Computed values

SrAgPdF6 (space group P-31c) / r2SCAN / net magnetization: 0.1 Bohr magnetons per atom
Nb8Co (space group I4/mmm) / r2SCAN / net magnetization: 0.0 Bohr magnetons per atom
HgPu(PO4)2 (space group C2/m) / r2SCAN / net magnetization: 0.3 Bohr magnetons per atom
CoNbTe2 (space group Cmce, No. 64) / r²SCAN+rVV10 / net magnetization: 0.0 Bohr magnetons per atom
Ti13Nb3 (space group Amm2, No. 38) / r2SCAN / net magnetization: 0.1 Bohr magnetons per atom
CuRh(SO4)2 (space group C2/m, No. 12) / r2SCAN / net magnetization: 0.0 Bohr magnetons per atom
CaCoTeO5 (space group C2/c, No. 15) / r²SCAN+U / net magnetization: 0.0 Bohr magnetons per atom
NpIBr6 (space group C2/m) / r²SCAN+rVV10 / net magnetization: 0.0 Bohr magnetons per atom